{"compound": "4H-silicon carbide", "system": "Si_C–O_C, 4H polytype, charge +1, spin 1/2, on the hexagonal site of C and the quasi-cubic site of C, about Cs symmetry, nucleus: Si with 4 C at 1.88 to 1.89 Å, 2.94 Å from the atom with the most spin", "method": "DD-PBE0 on HSE06 geometries", "remark": "this charge is never the stable one", "spin-up minus spin-down electron count in the atom's Voronoi cell [electrons]": 0.027}
{"compound": "HZO", "space_group": "No. 7", "system": "C_O–C_O, polar orthorhombic phase, Hf and Zr in alternate (001) planes, charge -1, spin 1/2, on the O site with 2 Hf and 2 Zr at a mean 2.19 Å and the O site with 2 Hf and 2 Zr at a mean 2.19 Å, about C1 symmetry, nucleus: Hf with 6 O at 2.05 to 2.26 Å and 1 C at 2.33 Å, 3.57 Å from the atom with the most spin", "method": "HSE", "remark": "this charge is never the stable one", "spin-up minus spin-down electron count in the atom's Voronoi cell [electrons]": 0.051, "s-orbital spin population in the atom's PAW sphere [electrons]": 0.002, "p-projected spin magnetization within the atom's PAW sphere [electrons]": 0.002, "d-orbital spin population in the atom's PAW sphere [electrons]": 0.039}
{"compound": "monoclinic hafnia", "system": "O_i–Zr_Hf, charge -1, spin 1/2, about C1 symmetry, nucleus: Hf with 7 O at 2.05 to 2.24 Å, 3.18 Å from the atom with the most spin", "method": "r2SCAN on HSE06 geometries", "remark": "this charge is never the stable one", "spin-up minus spin-down electron count in the atom's Voronoi cell [electrons]": -0.005}
{"compound": "alpha-quartz SiO2", "space_group": "P3221", "system": "Mg on Si's site next to interstitial Li, charge 0, spin 1/2, about C1 symmetry, nucleus: Si with 4 O at 1.59 to 1.67 Å, 1.67 Å from the atom with the most spin", "method": "r2SCAN on HSE06 geometries", "spin-up minus spin-down electron count in the atom's Voronoi cell [electrons]": -0.012}
{"compound": "diamond cubic silicon", "space_group": "No. 227", "system": "Mn_i–Ga_Si, charge +1, spin 5/2, about C3v symmetry, nucleus: Ga with 4 Si at 2.33 to 2.49 Å and 1 Mn at 2.47 Å, part of the defect, 2.47 Å from the atom with the most spin", "method": "PBEsol on HSE06 geometries", "spin-up minus spin-down electron count in the atom's Voronoi cell [electrons]": 0.092}
{"compound": "rutile tin dioxide", "system": "Nb_Sn–Al_Sn, charge +1, spin 1/2, about Cs symmetry, nucleus: Sn with 6 O at 2.03 to 2.25 Å, 2.25 Å from the atom with the most spin", "method": "HSE", "spin-up minus spin-down electron count in the atom's Voronoi cell [electrons]": -0.006, "s-orbital spin population in the atom's PAW sphere [electrons]": -0.002, "p-projected spin magnetization within the atom's PAW sphere [electrons]": -0.005, "d-orbital spin population in the atom's PAW sphere [electrons]": -0.003}
{"compound": "hexagonal lanthana", "system": "V_La–Hf_La, charge +1, spin 1/2, about C1 symmetry, nucleus: La with 7 O at 2.26 to 2.81 Å, 3.35 Å from the atom with the most spin", "method": "HSE", "remark": "a lower, rearranged state exists", "spin-up minus spin-down electron count in the atom's Voronoi cell [electrons]": 0.004, "s-orbital spin population in the atom's PAW sphere [electrons]": 0.001, "p-projected spin magnetization within the atom's PAW sphere [electrons]": 0.004}
{"compound": "wurtzite GaN", "space_group": "P63mc", "system": "Mn on Ga's site next to Sc on Ga's site, charge +2, spin 1, about Cs symmetry, nucleus: Sc with 4 N at 2.04 to 2.14 Å, part of the defect, 3.18 Å from the atom with the most spin", "method": "HSE", "spin-up minus spin-down electron count in the atom's Voronoi cell [electrons]": 0.009, "s-orbital spin population in the atom's PAW sphere [electrons]": 0.002, "p-projected spin magnetization within the atom's PAW sphere [electrons]": 0.001, "d-orbital spin population in the atom's PAW sphere [electrons]": 0.008}
{"compound": "monoclinic zirconium dioxide", "space_group": "No. 14", "system": "Mo_Zr, charge -1, spin 3/2, about C1 symmetry, nucleus: Zr with 7 O at 2.06 to 2.27 Å, 3.18 Å from the atom with the most spin", "method": "r2SCAN on HSE06 geometries", "spin-up minus spin-down electron count in the atom's Voronoi cell [electrons]": 0.005}
{"compound": "corundum (aluminum oxide)", "system": "Mg_Al–Ge_Al, charge +1, spin 1/2, about C1 symmetry, nucleus: O with 4 Al at 1.87 to 2.03 Å, 2.56 Å from the atom with the most spin", "method": "r2SCAN on HSE06 geometries", "remark": "HSE06, which gave the structure, may spread the hole too far", "spin-up minus spin-down electron count in the atom's Voronoi cell [electrons]": 0.132}
{"compound": "β-Si3N4", "space_group": "P63/m", "system": "Tc on Si's site, charge +1, spin 1, about Cs symmetry, nucleus: Si with 4 N at 1.72 to 1.76 Å, 3.23 Å from the atom with the most spin, mean of 2 alike", "method": "DD-PBE0 on HSE06 geometries", "spin-up minus spin-down electron count in the atom's Voronoi cell [electrons]": 0.011}
{"compound": "rutile titanium dioxide", "space_group": "No. 136", "system": "Ni_Ti, charge +1, spin 1/2, about C1 symmetry, nucleus: Ni with 6 O at 1.85 to 1.89 Å, part of the defect, 1.85 Å from the atom with the most spin", "method": "r2SCAN on HSE06 geometries", "remark": "this charge is never the stable one; the ground state is unsure", "spin-up minus spin-down electron count in the atom's Voronoi cell [electrons]": 0.018}
{"compound": "zinc blende gallium phosphide", "space_group": "No. 216", "system": "V_Ga–N_P, charge -1, spin 1, about C3v symmetry, nucleus: Ga with 4 P at 2.36 to 2.37 Å, 4.6 Å from the atom with the most spin, mean of 6 alike", "method": "DD-PBE0 on HSE06 geometries", "spin-up minus spin-down electron count in the atom's Voronoi cell [electrons]": -0.001}
{"compound": "cubic diamond (carbon)", "system": "Mg_C–As_C, charge 0, spin 1/2, about C3v symmetry, nucleus: C with 3 C at 1.52 to 1.53 Å and 1 As at 1.83 Å, 1.83 Å from the atom with the most spin, mean of 3 alike", "method": "r2SCAN on HSE06 geometries", "spin-up minus spin-down electron count in the atom's Voronoi cell [electrons]": 0.022}